Simulation summary

TaPt2SSe5 (space group P3m1) / DFT (LDA) (remark: doubtful: it includes the strain energy of another functional's geometry) / formation energy -0.5 eV/atom
tetragonal NaAg2PoF (space group P4/mmm) / PBEsol+SOC / density of states within about 0.4 eV of the Fermi energy 0.153 states/eV per atom